According to rev-vdW-DF2, HCOOH* on Ir(111) at an acac precoverage of 3.1 nm⁻² (1.61 nm² cell, acac: acetylacetonate) (remark: the layer rearranges into a lower form than its reference; the layer has a lower arrangement that the search missed; the search may have missed a lower arrangement of the layer) has an adsorbate net charge from Bader charge analysis of -0.06 e, an adsorbate-induced work function change of 0.17 eV and an ω_max of the adsorbate (harmonic) of 2904 1/cm.
According to rev-vdW-DF2, CHCCHC adsorbed on Rh(100) has an adsorbate net charge from Bader charge analysis of -0.65 e, an adsorption-induced work function shift Δφ for a surface area of 1.16 nm² per adsorbate of -0.41 eV and an ω_max of the adsorbate (harmonic) of 3021 1/cm.
According to rev-vdW-DF2, atomic H adsorbed on Si-terminated tetragonal MoSi2(112) precovered with 5.6 I per nm² (1.24 nm² cell) (remark: the surface itself rearranges; the search may have missed a lower arrangement of the layer) has an adsorbate net charge from Bader charge analysis of -0.42 e, an adsorbate-induced work function change of -0.05 eV and an ω_max of the adsorbate (harmonic) of 1588 1/cm.
According to rev-vdW-DF2, Ti(N(CH3)2)Cl adsorbed on Si/Ti-terminated C54-TiSi2(131) (axes a < b < c) has an adsorbate net charge from Bader charge analysis of 0.11 e, an adsorption-induced work function shift Δφ for a surface area of 1.11 nm² per adsorbate of -0.46 eV and an ω_max of the adsorbate (harmonic) of 3008 1/cm.
According to rev-vdW-DF2, Al(CH3)2 on Al/Ir-terminated IrAl(110) with 3.9 preadsorbed Al atoms/nm² (in-plane cell area 1.02 nm²) has an adsorbate net charge from Bader charge analysis of 0.53 e, an adsorbate-induced work function change of 0.27 eV and an ω_max of the adsorbate (harmonic) of 2981 1/cm.
According to rev-vdW-DF2, CH3CHOH adsorbed on the MeCp-precovered Ru(0001) surface (1.9 MeCp/nm²) (in-plane cell area 1.59 nm²) has an adsorbate net charge from Bader charge analysis of -0.31 e, an adsorbate-induced work function change of -0.15 eV and an ω_max of the adsorbate (harmonic) of 3420 1/cm.
According to rev-vdW-DF2, CHC* on Si-terminated NbSi2(10-12) precovered with 11.7 Si*/nm² (in-plane cell area 1.53 nm²) (remark: the surface itself rearranges; the layer has a lower arrangement that the search missed) has an adsorbate net charge from Bader charge analysis of -2.89 e, an adsorbate-induced work function change of -0.11 eV and an ω_max of the adsorbate (harmonic) of 2918 1/cm.
According to r2SCAN+rVV10, GaN(10-10) with one NH2 on each top Ga and one H on each top N, with adsorbed O2 (1.01 intact molecules per nm²) has a Q_Bader(adsorbate), net of -0.03 e, a ΔE_vac on adsorption of 0.01 eV and an absolute Hirshfeld spin moment of the adsorbate of 1.96 μ_B.
At the rev-vdW-DF2 level, MoCp2Cl2 adsorbed on Mo(110) precovered with 1.7 (Cp) per nm² (in-plane cell area 1.75 nm²) (remark: an adsorbed state may be short-lived) shows an adsorbate net charge from Bader charge analysis of -1.54 e, an adsorbate-induced work function change of 0.12 eV and an ω_max of the adsorbate (harmonic) of 3151 1/cm.
According to rev-vdW-DF2, CH adsorbed on Si-terminated NiSi2(111) precovered with 15.6 Si per nm² (1.15 nm² cell) (remark: the surface itself rearranges; an adsorbed state may be short-lived) has an adsorbate net charge from Bader charge analysis of -1.91 e, an adsorbate-induced work function change of -0.16 eV and an ω_max of the adsorbate (harmonic) of 2934 1/cm.
According to rev-vdW-DF2, SiH2Cl2 adsorbed on Ni/Si-terminated NiSi(111) precovered with 1.9 (EtCp) per nm² (1.54 nm² cell) (remark: an adsorbed state may be short-lived) has an adsorbate net charge from Bader charge analysis of -0.05 e, an adsorbate-induced work function change of 0.06 eV and an ω_max of the adsorbate (harmonic) of 2201 1/cm.
According to r2SCAN+rVV10, adsorbed B2H6 on the hydroxylated (001) surface of monoclinic HfO2, with 7.6 bridging OH groups per nm² (0.95 intact molecules per nm²) (remark: at best metastable, as a reacted form is lower in r2SCAN+rVV10) has a Q_Bader(adsorbate), net of 0.01 e and a ΔE_vac on adsorption of -0.17 eV.
According to rev-vdW-DF2, SiH2CH3 adsorbed on Si-terminated IrSi(011) (axes b < a < c) precovered with 4.4 PF3 per nm² (1.57 nm² cell) has an adsorbate net charge from Bader charge analysis of 0.36 e, an adsorbate-induced work function change of -0.20 eV and an ω_max of the adsorbate (harmonic) of 3092 1/cm.
At the r2SCAN+rVV10 level, PH3 on fluorinated m-ZrO2(001) (7.5 bridging F/nm²) (0.93 intact molecules per nm²) shows a Q_Bader(adsorbate), net of 0.12 e and a ΔE_vac on adsorption of -0.67 eV.
At the rev-vdW-DF2 level, SiH3N(CH3)2 at the Si-terminated (111) surface of CoSi2 precovered by 1.3 iPr-amd per nm² (1.49 nm² cell, iPr-amd: N,N'-diisopropylacetamidinate) (remark: it may split as it lands) shows an adsorbate net charge from Bader charge analysis of -0.11 e, an adsorbate-induced work function change of -0.52 eV and an ω_max of the adsorbate (harmonic) of 3029 1/cm.
At the rev-vdW-DF2 level, Al(CH3)3 adsorbed on Al-terminated RuAl(100) precovered with 2.5 Me-amd per nm² (1.61 nm² cell, Me-amd: N,N'-dimethylacetamidinate) shows an adsorbate net charge from Bader charge analysis of -0.35 e, an adsorbate-induced work function change of 0.18 eV and an ω_max of the adsorbate (harmonic) of 3039 1/cm.
According to rev-vdW-DF2, Ta(CH3) on Al-terminated Al3Ta(110) with 17.9 Ta atoms per nm² preadsorbed (in-plane cell area 1.4 nm²) (remark: the surface itself rearranges; the layer rearranges into a lower form than its reference) has an adsorbate net charge from Bader charge analysis of -0.29 e, an adsorbate-induced work function change of -0.10 eV and an ω_max of the adsorbate (harmonic) of 2948 1/cm.
At the rev-vdW-DF2 level, the H adatom on Al/Sc-terminated Al3Sc(111) at an initial I coverage of 5.2 nm⁻² (in-plane cell area 1.16 nm²) shows an adsorbate net charge from Bader charge analysis of -0.83 e, an adsorbate-induced work function change of 0.03 eV and an ω_max of the adsorbate (harmonic) of 1097 1/cm.
At the rev-vdW-DF2 level, SiH3N(CH3)2 on PtSi(011) (axes b < a < c), Si termination, precovered with 5.1 F per nm² (in-plane cell area 1.58 nm²) shows an adsorbate net charge from Bader charge analysis of 0.34 e, an adsorbate-induced work function change of -1.04 eV and an ω_max of the adsorbate (harmonic) of 3032 1/cm.
According to r2SCAN+rVV10, CHF3 adsorbed on bare AlN(10-10) (coverage 1.08 per nm², intact) has a Q_Bader(adsorbate), net of -0.10 e and a ΔE_vac on adsorption of -0.42 eV.
According to rev-vdW-DF2, cyclo-[C(CH)CCHCHCH] on Al-terminated Ni2Al3(10-11) has an adsorbate net charge from Bader charge analysis of -2.65 e, an adsorption-induced work function shift Δφ for a surface area of 1.21 nm² per adsorbate of 0.31 eV and an ω_max of the adsorbate (harmonic) of 3117 1/cm.
At the r2SCAN+rVV10 level, CH4 on fluorinated α-Al2O3(0001) (5.1 terminal and 5.1 bridging F per nm²) (0.73 intact molecules per nm²) shows a Q_Bader(adsorbate), net of 0.01 e and a ΔE_vac on adsorption of -0.15 eV.
At the rev-vdW-DF2 level, Si2Cl6 on Si-terminated Mo3Si(110) with 7.4 Cl atoms per nm² preadsorbed (in-plane cell area 1.35 nm²) shows an adsorbate net charge from Bader charge analysis of 0.01 e, an adsorbate-induced work function change of -0.06 eV and an ω_max of the adsorbate (harmonic) of 590 1/cm.
At the rev-vdW-DF2 level, SiH3SiHSiH3 adsorbed on Ru/Si-terminated CsCl-type RuSi(110) precovered with 3.1 PF3 per nm² (in-plane cell area 0.97 nm²) (remark: an adsorbate has partly split; an adsorbed state may be short-lived) shows an adsorbate net charge from Bader charge analysis of 0.47 e, an adsorbate-induced work function change of -0.07 eV and an ω_max of the adsorbate (harmonic) of 2182 1/cm.
At the r2SCAN+rVV10 level, GeH4 on clean β-Si3N4(0001) (0.67 intact molecules per nm²) (remark: the surface is metastable, as it has a lower form; at best metastable, as a reacted form is lower in r2SCAN+rVV10) shows a Q_Bader(adsorbate), net of 0.01 e and a ΔE_vac on adsorption of -0.51 eV.
According to r2SCAN+rVV10, trisilylamine adsorbed on bare wurtzite ZnO(10-10) (0.75 intact molecules per nm²) (remark: at best metastable, as a reacted form is lower in r2SCAN+rVV10) has a Q_Bader(adsorbate), net of 0.13 e and a ΔE_vac on adsorption of -0.44 eV.
At the rev-vdW-DF2 level, PF3(ads) on (Al,Rh)-terminated RhAl(110) with Al(CH3)(ads) already present at 4.0 nm⁻² (in-plane cell area 1.01 nm²) shows an adsorbate net charge from Bader charge analysis of -0.14 e, an adsorbate-induced work function change of 0.14 eV and an ω_max of the adsorbate (harmonic) of 788 1/cm.